Simulation summary

AlHf3N4 (#221); DFT (r2SCAN); shear modulus: 141 GPa; Young's modulus: 358 GPa
ThWB4 (Cmmm); DFT (r2SCAN); shear modulus: 200 GPa; Young's modulus: 467 GPa
SrMn3Al9 (#12); DFT (r2SCAN); shear modulus: 62 GPa; Young's modulus: 147 GPa
hexagonal MoSi2; DFT (r2SCAN); shear modulus: 165 GPa; Young's modulus: 397 GPa; vs experiment: MoSi2 (I4/mmm): Young's modulus = 400 GPa (298 K); MoSi2 (tetragonal, I4/mmm): shear modulus = 166.5 GPa (sample density 6.041 g/cm3, about 97% dense)
LaTlSn2 (#123); r2SCAN+rVV10; shear modulus: 33 GPa; Young's modulus: 84 GPa
AgMg2AlSe4 (I-42m); r2SCAN+rVV10; shear modulus: 17 GPa; Young's modulus: 47 GPa
B2 ScCo; DFT (r2SCAN); shear modulus: 67 GPa; Young's modulus: 165 GPa
Zr4TcZn3 (#229); DFT (r2SCAN); shear modulus: 54 GPa; Young's modulus: 142 GPa
Ca3SnF2 (Cmcm); DFT (r2SCAN); shear modulus: 28 GPa; Young's modulus: 70 GPa
Rb2PdF6 (#225); r2SCAN+rVV10; shear modulus: 11 GPa; Young's modulus: 29 GPa
Ba3CoO5 (#130); DFT (r2SCAN); shear modulus: 38 GPa; Young's modulus: 95 GPa
CdGeN2 (Pna21); DFT (r2SCAN); shear modulus: 76 GPa; Young's modulus: 196 GPa
KPdP (#198); DFT (r2SCAN); shear modulus: 21 GPa; Young's modulus: 57 GPa
Zr8Sn4CN3 (#164); DFT (PBEsol); shear modulus: 79 GPa; Young's modulus: 201 GPa
ErMn3Fe3Sn6 (#183); DFT (r2SCAN); shear modulus: 58 GPa; Young's modulus: 137 GPa
FeIr (#187); DFT (r2SCAN); shear modulus: 124 GPa; Young's modulus: 320 GPa